* gaseous IrBr⁺, quartet, cation of: iridium monobromide: ωB97M-V//ωB97X-D3(BJ) (remark: the doublet is spin-contaminated, so the true gap may differ much) electronic energy difference E(doublet) − E(quartet) 0.53 eV
* gaseous W(OH)2⁻, quartet, anion of: dihydroxotungsten: B2GP-PLYP-D3(BJ)//ωB97X-D3(BJ) (remark: the doublet is spin-contaminated, so the true gap may differ much) electronic energy difference E(doublet) − E(quartet) 0.39 eV